DFT results

Q: What does DFT-PBEsol give for BrKO$_{3}$ [P2$_{1}$/m] (remark: without LO-TO splitting)?
A: The highest zone-center phonon frequency is 795 cm-1.

Task: estimate the SevenNet-0 (machine-learned potential) result for CoNiAl2 [P4/mmm] (remark: without LO-TO splitting).
Answer: highest zone-center phonon frequency 312 cm-1

Q: What does PET-OMat-S (machine-learned potential) give for yttrium nickel palladium germanide (Y$_{2}$NiPdGe) [Imm2] (remark: without LO-TO splitting)?
A: The highest zone-center phonon frequency is 222 cm-1.

Q: What does DFT-r2SCAN give for strontium titanium hydride (SrTiH$_{4}$) [R-3m] (at 8 GPa) (remark: without LO-TO splitting)?
A: The highest zone-center phonon frequency is 1654 cm-1.

Task: estimate the MACE-MPA-0 (machine-learned potential) result for the V-Co compound V$_{7}$Co [Pm-3] (remark: without LO-TO splitting).
Answer: highest zone-center phonon frequency 193 cm-1

Q: What does DFT-PBEsol give for FeNiCu2 [I-4m2] (remark: without LO-TO splitting)?
A: The highest zone-center phonon frequency is 279 cm-1.

Q: What does DFT (LDA) give for an atomically thin sheet of tin sulfide (SnS$_{2}$) (remark: without LO-TO splitting)?
A: The highest zone-center phonon frequency is 367 cm-1.

Q: What does DFT-PBEsol give for ScCu5 [F-43m] (remark: without LO-TO splitting)?
A: The highest zone-center phonon frequency is 362 cm-1.